DFT results

| crystal | system | functional | E<sub>th</sub> (thermochemical, 0 K) [eV] |
|---|---|---|---|
| the gas-phase dissociative ionization e⁻ + CH2FCF3 → CH2FCF2⁺ + F + 2 e⁻ | parent molecule: 1,1,1,2-tetrafluoroethane | r2SCAN-D4//ωB97X-D3(BJ) | 13.56 |